wurtzite GaN [P63mc], Be on Ga's site next to Mn on Ga's site, charge -1, spin 2, about Cs symmetry, nucleus: Ga with 4 N at 1.93 to 1.95 Å, 3.19 Å from the atom with the most spin, mean of 2 alike; PBEsol on HSE06 geometries; nuclear quadrupole coupling constant (NQCC) of gallium-69: -5.28 MHz; spin density integrated over the atom's Voronoi cell: 0.014 electrons
beta-gallium sesquioxide, beryllium–chlorine defect pair (Be(Ga)–Cl(O)), charge +1, spin 1/2, on the Ga site with 4 O at a mean 1.84 Å and the O site with 3 Ga at a mean 1.91 Å, about C1 symmetry, nucleus: Ga with 6 O at 1.91 to 2.10 Å, 2.1 Å from the atom with the most spin; PBEsol on HSE06 geometries (remark: the sign means little, as η is near 1); nuclear quadrupole coupling constant (NQCC) of gallium-69: 10.9 MHz